[rev-vdW-DF2//r2SCAN+rVV10] ZnF2(101), reaction Zn* + 2 F* + CH4(g) → Zn vacancy + ZnF(CH3)(g) + HF(g) at a top Zn atom (originally bonded to 5 F), 1.32 nm² cell (remark: r2SCAN+rVV10 missed its lab check on which materials etch): energy change of the overall reaction per etched atom = 3.54 eV
[HSE06 on r2SCAN geometries] amorphous Ga2O3, O atom (bonded to 3 Ga; 3.02 Å from the defect) at interstitial H (charge +1; as a hydroxyl; nearest metals Ga at 2.5 Å, Ga at 2.5 Å, Ga at 2.8 Å, Ga at 2.9 Å and Ga at 3.2 Å) (remark: such values missed their lab check; a learned potential made the glass; includes a lasting rearrangement of the glass): C_Q (e²qQ/h) of ¹⁷O = 6.01 MHz